Simulation summary

1. H-covered Si(001)-2×1, strained by +1.5% in its plane, reaction Ge2H6(g) + H* → GeH3* + GeH4(g) (exchange with a surface group; the molecule's Ge atom gives one of its own H atoms to the leaving group, and takes the surface's) at a surface Si atom, 2.44 nm² cell: ωB97M-V//r²SCAN+rVV10 (remark: not checked against measurements) adsorption energy before reaction, E(adsorbed) − E(separated) -0.51 eV, energy change on going from the separated reactants to the separated products -0.16 eV, energy of the adsorbed products relative to the separated reactants, before desorption -0.46 eV, E_des (product) 0.29 eV
2. low-cristobalite SiO2(101) carrying 4.9 single silanol (≡Si–OH) sites per nm², etch step (*O)3HfF + HF(g) → (*O)2HfF2···*OH (HF adding across the Hf-O back bond; Hf in place of the reacting Si atom), 1.63 nm² cell: RPBE//r²SCAN+rVV10 (remark: not checked against measurements) E_ads = E(surface + reactant) − E(surface) − E(reactant) -0.36 eV, energy change on forming the product from the separated reactants -0.40 eV, reaction energy E_rxn of product formation at the best site located, referenced to infinitely separated reactants -0.91 eV